First-principles data

Within DFT-HSE06, hexagonal LaLi$_{3}$Al$_{2}$ [P6/mmm] (uniaxially strained by +1% along [11$\bar{2}$0], zero transverse strain) (remark: doubtful: the cells may differ in a second way, such as a distortion that only some of them made, so their differences needn't come from the stated change) is found to have a near-Fermi-level density of states (DOS, window half-width ≈ 0.2 eV) of 0.524 states/eV per atom.
Within M06-SX, SnCdZnSe3 [Imm2] is found to have a calculated bandgap energy of 1.35 eV.